Simulation summary

PtAl2 (space group Fm-3m), fluorite-type structure, in uniaxial strain normal to (111), lateral lattice held
functional: RPBE
remark: not checked against measurements
σ_ideal (uniaxial strain, first true-stress peak): 19.1 GPa
engineering tensile strain at peak stress: 19.8 %

SiI2N(CH3)2* dissociation into N(CH3)2* + SiI2* on the silicon-terminated (210) surface of HfSi (b < c < a setting)
functional: r²SCAN+rVV10//rev-vdW-DF2
remark: not checked against measurements
reaction energy for separately adsorbed reactants and products: 0.25 eV